Electron carriers in Li4Pt3Si [R32] was studied in r2SCAN with spin–orbit coupling (remark: The undoped crystal's own electrons and holes change the coefficient by 10 μV/K or more up to 10²¹ per cm³ at 300 K, up to 10²¹ at 600 K and up to 10²¹ at 900 K, and the second set's often at heavier doping and lower temperature too. Those values, of which some even have their sign reversed, hang on the overlap, and on giving electrons and holes the same relaxation time. HSE06 gives these bands no gap), where its Seebeck coefficient (1e+18 cm⁻³ doping, 900 K) equals 2 uV/K, its Seebeck coefficient (1e+19 cm⁻³ doping, 900 K) equals 2 uV/K, its Seebeck coefficient (1e+20 cm⁻³ doping, 900 K) equals 2 uV/K and its Seebeck coefficient (1e+21 cm⁻³ doping, 900 K) equals 1 uV/K.